Calculated properties

| Compound | Case | Functional | Remark | Bond length S-H [Å] | Bond length S-Hf [Å] | Hydrogen-bond length from H to its acceptor (accepted from O) [Å] | Height above the adsorbate-free surface's top heavy atom [Å] |
|---|---|---|---|---|---|---|---|
| hydroxylated α-cristobalite SiO2(101) (single silanols, 4.9 OH/nm²) | S atom (in C8H21HfN2S; bonded to H and Hf; accepting an H bond from O) of the adsorbed product of the step O-Hf(NEt2)3* + H2S → O-Hf(NEt2)2(SH)* + HNEt2 (earlier: Hf(NEt2)4 binds at O-H and loses NEt2 as HNEt2), coverage 0.61 per nm² | r²SCAN+rVV10 | the product may have lower forms | 1.35 | 2.51 | 2.14 | 1.9 |